Calculated properties

CaLa₂WO₇ (P2₁/c, no. 14)
functional: r2SCAN+rVV10
compression modulus: 108 GPa

sulphotsumoite (Bi₃Te₂S)
functional: HSE06 with spin-orbit coupling
E_g,dir − E_g (HSE06+SOC): 0.00 eV
decrease in the HSE06 bandgap on including SOC: 0.01 eV

Sn11ReO24 (Pmmm)
functional: HSEsol
maximum local magnetic moment: 1.50 μB
magnetic polarization J: 0.00 T
energy gain of the FM state over the most stable alternative spin configuration: -6 meV per magnetic atom

Mn₂Co₂₁B₆(111) slab (Fm3̄m, no. 225)
functional: r²SCAN
surface formation energy: 2.36 J m⁻²

BaRhSn₄(010) slab (Cmcm, no. 63)
functional: RPBE
surface formation energy: 0.28 J m⁻²

double perovskite Sr₂FeNbO₆ (I4/m, no. 87)
functional: r2SCAN+U
calculated density: 5.57 g/cm³
energy relative to competing phases: -41 meV per atom

Sn₄P₂S (R3̄m, no. 166)
functional: r2SCAN+rVV10
formation energy from the elements: -0.14 eV per atom

BaPt₅(101̄0) slab (P6/mmm, no. 191)
functional: r²SCAN
remark: on (10−10), next to Ba and Pt
r2SCAN activation energy for dissociation of adsorbed N₂: 4.05 eV
energy barrier for dissociating gaseous N₂ on the surface (r²SCAN): 3.06 eV
r2SCAN dissociative adsorption energy of N₂ (adjacent fragments): 2.02 eV
r2SCAN transition-state energy for N₂ dissociation: 3.063 eV

In24CrSi11S36 (P1)
functional: r2SCAN+rVV10
formation energy from the elements: -0.57 eV per atom

Cu2Sb-type MnAlGe (P4/nmm), (100) surface
functional: r²SCAN
surface formation energy: 1.30 J m⁻²

Sr₁₁Lu₂₄MgO₄₈ (Imm2, no. 44)
functional: r²SCAN
calculated density: 8.42 g/cm³
energy relative to competing phases: 52 meV per atom
cohesive energy: 6.70 eV per atom

Ta₂Rh₅Ga (Pbam, no. 55)
functional: r²SCAN
net magnetization: 0.00 Bohr magnetons per atom

Mn5Ga2Sn (I4/mmm), (114) surface
functional: RPBE
ΔE_H (RPBE): -0.56 eV
ΔE_N (RPBE): -0.62 eV
RPBE adsorption energy difference E_ads(H) − E_ads(N): 0.058 eV

NaNd(CO3)2 (Pmc21)
functional: r²SCAN
self-trapped hole level depth: 2.24 eV
self-trapped hole (STH) binding energy: 0.90 eV

CuZnGaSe₃ (C222, no. 21)
functional: r²SCAN
calculated band gap: 0.62 eV

half-Heusler ScAuSn, interstitial hydrogen
functional: a hydrogen-like model (on r2SCAN's band mass)
remark: a hydrogen-like estimate
ionisation energy of the defect's deepest level with respect to the closer band edge: 0.03 eV
acceptor charge transition level referenced to the VBM: 0.03 eV

Ta₂Ge (Pnma, no. 62)
functional: r²SCAN
average volume per atom: 16.8 Å³/atom

tetragonal NaTaO3 (P4/mbm), (110) surface
functional: r²SCAN
CO adsorption energy at a metal or metalloid cation site: -0.42 eV

Ba₂La₃Ti₃NbO₁₅ (P3c1, no. 158)
functional: r²SCAN
compression modulus: 133 GPa

La₃Zn₃Ge₂SbO₁₄ (P321, no. 150)
functional: r²SCAN
G-modulus: 39 GPa
modulus of elasticity: 105 GPa

Ni3(AsO4)2 (Cmce), (130) surface
functional: r2SCAN+U
anion-site hydrogen adsorption energy ΔE_ads: -1.12 eV

Cs2Ag2SnTe4 (C222)
functional: HSE06
calculated min. direct gap: 1.08 eV
calculated E_gap with SO coupling: 0.93 eV

Mg14HgCdO16 (P4/mmm), Y on Mg's site
functional: a hydrogen-like model (on r2SCAN's band mass)
remark: a hydrogen-like estimate
donor ionization energy ΔE_D from the conduction band edge: 0.03 eV
ionisation energy of the defect's deepest level with respect to the closer band edge: 0.03 eV

PbY₄Ti₃O₁₄(0001) slab (R3̄m, no. 166)
functional: r²SCAN
remark: may be polar
surface formation energy: 1.27 J m⁻²

Mn5Pd15B (P4/mmm)
functional: r²SCAN
remark: the magnetic order is undecided
net magnetization: 1.14 Bohr magnetons per atom

RbAg₃Al₂ (Cmcm, no. 63), interstitial oxygen
functional: r²SCAN
binding energy E_b of one inserted O atom: 3.42 eV
ΔV_rel(O_i): 9.5 Å^3
ΔM_tot of the cell on adding one O atom: 0.00 μB

IrB(202̄1) slab (P6̄m2, no. 187)
functional: PBEsol
surface formation energy: 2.32 J m⁻²

BaAl₂Ge₂ (I4/mmm, no. 139)
functional: r²SCAN
calculated band gap: 0.00 eV

PbTi2O6 (C2/m)
functional: r2SCAN+U
formation energy from the elements: -2.54 eV per atom

GaAsSe₃ (Cmc2₁, no. 36)
functional: r2SCAN+rVV10
hydrogenic acceptor ionization energy E_A: 17.4 meV
a_B* of a hydrogen-like acceptor: 16.6 Å
E_b (hydrogenic donor): 9.1 meV
effective donor Bohr radius a_D: 31.4 Å
ε_static (point-charge screening): 25.6

Li3Ga7 (R-3m)
functional: r2SCAN+rVV10
G-modulus: 13 GPa
modulus of elasticity: 37 GPa

Ca16GeMo15O48 (P-1)
functional: r2SCAN+U
maximum local magnetic moment: 1.12 μB
magnetic polarization J: 0.02 T